Computed values

Within transition-state theory on rev-vdW-DF2//r2SCAN+rVV10, the reaction Mo(CO)6 → Mo(CO)5* + CO* on bare CoSi2(111), ending in a Si-Co-Si trilayer (1.10 nm² cell, gas at 10 Pa) (remark: this method missed its lab check on sticking probabilities; a higher saddle may lie on the way; a lower, reacted state exists; other bonds change too) is found to have a log10(k_−1/s⁻¹) for the reverse step at 250 °C of 3.2.